Crystal; Symmetry; Theory; Elastic stiffness coefficient c12 [GPa]; Elastic stiffness coefficient c13 [GPa]; Elastic stiffness coefficient c33 [GPa]; Elastic stiffness coefficient c44 [GPa]; Highest spin moment of any atom [μB]; ν_VRH; experimental value
TiAu₂Cu; P4/mmm, No. 123; PBEsol; 144.7; 164.2; 179.8; 93.69; 0.505; 0.401; -
CoPt₃; I4/mmm, No. 139; PBEsol; 230.4; 211.7; 364.5; 129.5; 1.924; 0.328; CoPt3 (Cu3Au type, Pm-3m): ordered moment 1.64 μB (for Co, atomically ordered)